Simulation summary

β-Si3N4 (P63/m), Ge on Si's site, charge -2, atom: N with 2 Si at 1.62 Å, 1.8 Å from the defect
functional: PBEsol ΔSCF on r²SCAN geometries
remark: such values missed their lab check
ΔEB(N 1s) relative to the same site in the perfect lattice: -3.39 eV
ΔEB(N 1s) relative to the perfect-crystal N site average: -3.68 eV

monoclinic HfO2 (P21/c), N replacing O, Wyckoff position 4e, coordinated by 3 Hf and 1 O at an average distance of 2.19 Å
functional: r²SCAN with HSE06 band edges
remark: a further charge may be stable; this method missed its lab check
q_min (lowest stable charge state): -1 e

clean Ru(0001), reaction nPrCOOH → C4H7O2* + H* (by O-H scission; nPrCOOH = butanoic acid), lateral cell area 1.01 nm², under 10 Pa of gas
functional: transition-state theory on r²SCAN+rVV10
remark: this method missed its lab check on sticking probabilities; assumes that the H is carried off; with estimated vibrations
log10(r_net / s⁻¹) per site at 150 °C, competing reactions neglected: 4.4
log10(r_net / s⁻¹) per site at 250 °C, competing reactions neglected: 4.4
log10(r_net / s⁻¹) per site at 350 °C, competing reactions neglected: 4.4
log10(r_net / s⁻¹) per site at 450 °C, competing reactions neglected: 4.3

all-amorphous ZrO2-on-Al2O3 stack, O vacancy (charge 0; 5.2 Å into the amorphous Al2O3 from the interface; nearest its centre are Al at 1.5 Å, Al at 1.8 Å and Al at 2.2 Å) in a stack
functional: PBEsol on HSE06 geometries
remark: atoms' shifts narrowly missed their lab check; one small model of the interface
defect-induced O 1s XPS binding energy shift in the initial-state approximation for the one atom of the higher-valued of 2 types located 3.4 Å from the center of the defect: 0.90 eV
defect-induced initial-state Al 2p CLS of a single atom at 3.4 Å from the centre of the defect: -0.04 eV
defect-induced initial-state Al 2p CLS of a single atom at 3.5 Å from the centre of the defect: -0.16 eV
defect-induced initial-state Al 2p CLS of a single atom at 3.6 Å from the centre of the defect: 0.32 eV

O2* on Ir(111) at an EtCp precoverage of 1.2 nm⁻², lateral cell area: 1.61 nm²
functional: rev-vdW-DF2
remark: this method missed its lab check on clean surfaces; the clean surface's cell may differ in width
adsorption energy penalty vs. the clean surface (positive = weaker binding): -0.15 eV

3C-SiC (F-43m), Se replacing C, +2 charge state, 1 × 10²⁰ defects per cm³, excluding phonon scattering by free carriers
functional: PBEsol (partly with r²SCAN force constants) + T-matrix and Boltzmann transport
remark: the same calculation in r2SCAN missed its lab check on dopants that give free carriers; the defect's scattering is probably a little low; may not be converged in the phonon mesh
loss of lattice thermal conductivity (LTC) at 300 K: 60 %
defect contribution to the thermal resistivity at 300 K: 3.2 m K/kW

Ni grain-boundary diffusion in fcc Al along the Σ5 (310)[001] symmetric tilt boundary
functional: r²SCAN
remark: this method missed its lab check
activation energy for migration of the Ni–vacancy pair on Al sites along [001]: 0.97 eV
activation energy for migration of the Ni–vacancy pair on Al sites along [1-30]: 1.27 eV
Em^[001] (Ni interstitial/interstitialcy): 1.01 eV
Em^[1-30] (Ni interstitial/interstitialcy): 1.62 eV

gaseous Cd(NEtMe)2
functional: PBE0-D3(BJ)
Cd-N bond distance, center to ligand: 1.999 angstrom
IAO charge on the central Cd: 1.28 e
QTAIM atomic charge q(Cd) at the central atom: 1.00 e

In-P bond breaking by H2SO4(aq) in InP modeled as an In(OH)2(H2O)-PH2 cluster, 3 extra explicit H2O, [preassociated etchant] = 1 M, via initial coordination of the entering group to the metal
functional: ωB97M-V/C-PCM//B3LYP-D4
remark: this method missed its lab check; includes the metal's uptake of water; the metal may hold too few waters
ΔGRC relative to isolated reactants (T = 25 °C): -86.7 kJ/mol
Gibbs free energy of the first transition state (In-O bond formation) relative to the separated reactants at 25 °C: -80.0 kJ/mol
Gibbs free energy of the first intermediate (bond intact, new non-water ligand on the metal) relative to the separated reactants at 25 °C: -112.2 kJ/mol
ΔG‡ of TS2 (2 H transfers) measured from the separated reactants at 25 °C: -33.4 kJ/mol
ΔG(IM2) relative to isolated reactants (bond unbroken, new metal-bound group other than H₂O, T = 25 °C): -92.6 kJ/mol
relative Gibbs energy of TS3 (In-P scission, 25 °C, separated reactants = 0): -54.5 kJ/mol

zirconium silicide (ZrSi2) (Cmcm), random distribution of zirconium vacancies, 18% of Zr sites, equivalent to 5.9 per 100 total lattice sites
functional: PBEsol
typical Zr–Zr nearest-neighbor distance: 3.45 angstrom
typical distance d(Zr–Si) to the closest Si atom: 2.66 angstrom
typical Si–Si nearest-neighbor distance: 2.47 angstrom

H_i in amorphous InGaZnO4 with a low mass density of 4.75 g/cm³, N = 168 atoms, sample 1
functional: DD-PBE0 + transition-state theory with r²SCAN prefactors
remark: a learned potential made the glass; the activation energy is too high, to judge by measurements
activation energy of the defect's diffusivity at charge +1, 100 to 400 °C: 1.06 eV
log D0 (base 10, D0 in cm²/s) from the Arrhenius relation D = D0 exp(-Ea/kT), q = +1, 100 to 400 °C: -2.0

a-In-Ga-O (cation ratio In:Ga = 1:1), O atom (bonded to 2 In and 2 Ga at 1.88 to 2.23 Å), pristine, quenched model 2
functional: HSE06 on r²SCAN geometries
remark: such values missed their lab check; a learned potential made the glass
¹⁷O QCC (C_Q): -1.89 MHz

yttrium-doped wurtzite GaN (8.33% of cation sites), fully relaxed, single Ga44Y4N48 SQS, single domain
functional: r²SCAN+rVV10
remark: not checked against measurements
elastic stiffness coefficient c11 (Voigt notation): 322 GPa
elastic stiffness coefficient c12 (Voigt notation): 137 GPa
elastic stiffness coefficient c13 (Voigt notation): 109 GPa
elastic stiffness coefficient c33 (Voigt notation): 333 GPa
elastic stiffness coefficient c44 (Voigt notation): 86 GPa

Ti_Ir in IrSi(011) (Si-terminated, site depth 3.5 Å), b < a < c setting
functional: r²SCAN+rVV10 on rescaled rev-vdW-DF2 geometries
remark: the same calculation in rev-vdW-DF2 missed its lab check on pure metals
E_sub (Ti replacing Ir, solid Ti and Ir as references): -0.09 eV

organosilicate glass (SiCOH) with CH3/Si = 1/3 (Si30C10O55H30 model), reaction Si-O + HF → Si-F + H-O of one molecule with one Si-O bond, TS structure for a 1.62 Å scissile bond chosen as representative, where the attacked silicon has 4 O ligands and the leaving oxygen binds 2 Si at 132° to the bond
functional: r²SCAN+rVV10
remark: the glass is a bond-switching model; the highest of 2 saddles
imaginary wavenumber ν̃‡ with the spectator glass atoms fixed: 354 cm⁻¹
r(Si_attacked–O_leaving): 1.79 angstrom
distance between the attacked Si and the F of the molecule: 1.93 angstrom
separation between the incoming molecule's F and the transferred H: 1.30 angstrom
interatomic distance between the departing O and the migrating H: 1.09 angstrom

α-quartz SiO2(0001) with 9.7 geminal silanols per nm², C atom (in C3H9Si; bonded to 3 H and Si; one of 3 alike) of the adsorbed product of the step O-H* + SiMe3(NMe2) → O-SiMe3* + HNMe2, coverage 0.70 per nm²
functional: r²SCAN+rVV10
remark: the product may have lower forms
bonded C–H distance: 1.09 angstrom
bonded C–Si distance: 1.86 angstrom
height relative to the topmost heavy atom of the surface before adsorption: 2.2 angstrom

gas-phase reaction PdCl2(tmeda) → PdCl(tmeda) + Cl, tmeda: tetramethylethylenediamine
functional: CCSD(T)//PBE0-D3(BJ)
remark: not checked against measurements
reaction enthalpy for bond cleavage at 298 K: 333.0 kJ/mol

[WO4]²⁻(aq) + C6H6O2(aq) ⇌ [WO3(C6H4O2)(H2O)]²⁻(aq), ligand, in any protonation state: catecholate
functional: r²SCAN-D4/SMD//B3LYP-D4 with 12 explicit outer waters
remark: not checked against measurements, and ωB97M-V/SMD's mean absolute error on binding constants is 1.8 log units
logarithm of the equilibrium constant (log_10 K) at 25 °C: 4.8

amorphous phase of Ta2O5, reaction Ta-O + H2O → Ta-OH + H-O of one molecule with one Ta-O bond, one representative bond, d(Ta–O) = 2.07 Å, forming ∠Ta–O–Ta = 106° and 106°, attacked Ta bound to 6 O, leaving O to 3 Ta
functional: transition-state theory on r²SCAN+rVV10
remark: not checked against measurements; a learned potential made the glass; other bonds change too; the attacked bond doesn't fully break; no tunnelling or back reaction
base-10 logarithm of the ZPE-inclusive rate prefactor in s⁻¹ at 25 °C: 14.1
base-10 logarithm of the ZPE-inclusive rate prefactor in s⁻¹ at 400 °C: 13.7
base-10 logarithm of the ZPE-inclusive rate prefactor in s⁻¹ at 900 °C: 13.6

Te-substituted GaN (P63mc, N-site dopant fraction 6.25%, dopant concentration 2.7×10²¹ cm⁻³), periodically repeated neutral dopants, lattice constants fixed at the undoped r2SCAN values
functional: r²SCAN
remark: not checked against measurements
average linear lattice expansion if the cell were free to relax: 2.407 %
(c − c₀)/c₀ expected on cell optimisation: 2.809 %
basal-plane strain upon cell relaxation: 2.205 %
lattice strain Δa/a0 normalised by the number of dopant atoms per unit volume: 8.76 Å³
calculated bandgap variation arising from impurity-induced lattice strain alone: -0.504 eV

clean Mo(110), MoO2Cl2 adsorbed on a full inhibitor layer of N,N-dimethylaniline (bound by PhNMe2 → C8H10N* + ½ H2; 2.0 per nm²), less one molecule per cell,, slab cell with a surface area of 1.54 nm²
functional: transition-state theory on optB88-vdW//r²SCAN+rVV10
remark: not checked against measurements; with estimated vibrations
Arrhenius activation energy Ea,des for desorption of the intact molecule, T = 400 °C: 4.15 eV
log10 of the first-order rate constant for molecular desorption in s⁻¹ at 250 °C: -21.9
log10 of the first-order rate constant for molecular desorption in s⁻¹ at 400 °C: -12.9
log10 of the first-order rate constant for molecular desorption in s⁻¹ at 550 °C: -7.3

Σ21 (541)[-111] symmetric tilt grain boundary in bcc Nb
functional: r²SCAN + Landauer transport
remark: this method missed its lab check
resistance–area product (RA): 0.522 fΩ m²
electron reflection coefficient R (mean): 49.4 %
area-normalised Landauer conductance, G/A: 0.9466 ×10¹⁵ S/m²

free-standing (111) slab of polar orthorhombic (Pca21) ZrO2 with 3 cation layers, polarization along c, 1 OH⁻ adsorbed on the positive surface and 1 H⁺ on the negative surface per 46 Å² cell
functional: PBEsol on r²SCAN+rVV10 geometries
remark: not checked against measurements
specific surface energy (mean of both faces, relative to the crystal and free H2O at 0 K): 0.94 J/m2
ΔE vs. bulk m-phase (P21/c) and free H2O at 0 K: 497.8 meV per cation
energy of the parent bulk crystal relative to the bulk monoclinic (P21/c) phase: 52.3 meV per cation
adsorption energy ΔE_ads of H2O on the bare slab, normalized per pair of surface charges added (negative if stabilizing): -1.693 eV

bare Rh(111), intact adsorbed ZrCl4, coverage 1.01 per nm²
functional: r²SCAN on r²SCAN+rVV10 geometries
work function after adsorption: 4.97 eV